(100)-oriented ZnCu2Au surface (space group #119), d_slab = 5.6 Å
functional: HSEsol
calculated band gap: 0.00 eV

FeSb2O6 (space group #136)
functional: PBEsol+DMFT
calculated band gap: 0.00 eV

aluminum (space group #139), substitutional Pb atom (Pb_Al), sublattice concentration 1/36
functional: HSE06
substitution energy: 1.53 eV

CaSrI4 (space group #10), Te dopant on an I site (Te_I) (next to 1 Ca and 2 Sr), sublattice concentration 1/16
functional: PBEsol+D3
remark: doubtful: it includes the strain energy of another functional's geometry
substitution energy: 2.87 eV

(100)-oriented copper(I) oxide surface (space group #63), d_slab = 3.7 Å
functional: HSE06
surface energy: 0.56 J m-2

(001)-oriented TaTi2Si6 surface (space group #21), d_slab = 6.5 Å
functional: HSE06
calculated band gap: 0.00 eV

RhSc4Mg3 (space group #123), neutral Sc monovacancy (V_Sc) (13-fold site), 32-atom host supercell
functional: optB86b-vdW
D(E) averaged from about 0.4 eV below to about 0.4 eV above EF: 0.971 states/eV per atom

(110)-oriented ZnRhRuTi surface (space group #99), d_slab = 6.5 Å
functional: PBEsol
surface energy: 2.33 J m-2

(001)-oriented cobalt monogermanide surface (space group #62), d_slab = 6.0 Å
functional: r2SCAN
D(E) averaged from about 0.2 eV below to about 0.2 eV above EF: 0.665 states/eV per atom

Ti5TaCo4 (space group P4/mmm)
functional: r2SCAN
D(E) averaged from about 0.2 eV below to about 0.2 eV above EF: 0.683 states/eV per atom
spin polarization ratio near the Fermi energy: 37.13 %
largest on-site spin moment: 1.408 Bohr magnetons

(100)-oriented TaCsSBr4 surface (space group #5), d_slab = 5.6 Å
functional: HSE06
valence band maximum below the vacuum level: 7.37 eV

InAlZn2N2O2 (space group #7)
functional: mBJ
remark: doubtful
hole eff. mass (directional harmonic avg.): 0.982 mₑ

TiZr3O8 (space group #8)
functional: PBEsol
formation energy from the elements: -3.37 eV atom⁻¹

Cd3Hg4ZnTe8 (space group Pm), neutral Te vacancy (site 6 of 8), 32-atom cell
functional: HSE06
calculated maximum bandgap in the neighbourhood of the Fermi energy: 0.938 eV
calculated occupied-unoccupied gap: 0.938 eV

B2 uranium arsenide, neutral As monovacancy (V_As), 32-atom host supercell
functional: PBEsol
average outward relaxation of the first-neighbor shell around the defect: 0.110 angstrom
largest host-atom relaxation distance: 0.125 angstrom

Cu6Ag (space group #148), In dopant on an Ag site (In_Ag), sublattice concentration 1/4
functional: PET-OMat-S (machine-learned potential)
substitution energy: -0.17 eV

(11-20)-oriented TlMgCsCl6 surface (space group #149), d_slab = 9.9 Å
functional: PET-MAD-S 1.6+D3(BJ) (machine-learned potential)
surface energy: 0.27 J m-2

(100)-oriented Ga3CoHf3 surface (space group #12), d_slab = 9.3 Å
functional: BEEF-vdW
calculated band gap: 0.00 eV

(100)-oriented KRb4F5 surface (space group #139), d_slab = 7.9 Å
functional: r2SCAN
surface energy: 0.38 J m-2

Ga5Al3P8 (space group Pm), Si substituting for P (site 1 of 8), 1 in 16
functional: PBEsol
remark: doubtful
cell spin magnetic moment: 0.490 Bohr magnetons
largest on-site spin moment: 0.094 Bohr magnetons

(10-11)-oriented Mo2Ti surface (space group #164), d_slab = 8.9 Å
functional: LDA
remark: doubtful: it includes the strain energy of another functional's geometry
surface energy: 2.98 J m-2

(110)-oriented strontium orthostannate surface (space group #64), d_slab = 13.0 Å
functional: HISS
valence band maximum below the vacuum level: 6.88 eV

NiMg2Si (space group #194)
functional: PET-OMat-S (machine-learned potential)
V/N: 15.9 Å3/atom

YSi3 (space group #139), Ru dopant on an Y site (Ru_Y) (17-fold site), sublattice concentration 1/8
functional: HSE06
D(E) averaged from about 0.4 eV below to about 0.4 eV above EF: 0.296 states/eV per atom